The reaction SiH2Br2(g) → SiH2Br* + Br* (dissociative adsorption) at the two atoms of one dimer (bare Si and bare Si) on otherwise hydrogen-terminated Si(001)-2×1 surface (in-plane supercell area of 2.36 nm²) was studied in transition-state theory on r2SCAN+rVV10 (remark: this method missed its lab check on barriers), where its log10(r/s⁻¹) per free site from the gas at 1 Torr and 400 °C equals 3.7, its log10(r/s⁻¹) per free site from the gas at 1 Torr and 600 °C equals 3.1, its log10(r/s⁻¹) per free site from the gas at 1 Torr and 800 °C equals 2.8 and its log10(r/s⁻¹) per free site from the gas at 1 Torr and 1000 °C equals 2.6.
The etch step (*O)3Si(OH) + HCl(g) → (*O)3SiCl + H2O(g) (HCl replacing OH) on amorphous SiO2 surface with 1.4 free OH/nm² (Si site with initial Si-O bond lengths of 1.62, 1.63, 1.65 and 1.66 Å, cleavage of the 1.62 Å bond, 1.45 nm² surface cell) was studied in transition-state theory on HSE06-D3(BJ)//r2SCAN+rVV10 (remark: r2SCAN+rVV10 missed its lab check on barriers; one patch of a glass that a learned potential made; one site of one small amorphous model; the surface is metastable, as it has a lower form), where its log10(r/s⁻¹) for barrier crossing per vacant site from the gas at 1 Torr and 25 °C equals -10.9, its log10(r/s⁻¹) for barrier crossing per vacant site from the gas at 1 Torr and 250 °C equals -5.2, its log10(r/s⁻¹) for barrier crossing per vacant site from the gas at 1 Torr and 600 °C equals -2.1, its decadic logarithm of the barrier-crossing rate constant in s⁻¹ from the adsorbed state at 25 °C equals -7.7, its decadic logarithm of the barrier-crossing rate constant in s⁻¹ from the adsorbed state at 250 °C equals 0.6 and its decadic logarithm of the barrier-crossing rate constant in s⁻¹ from the adsorbed state at 600 °C equals 4.9.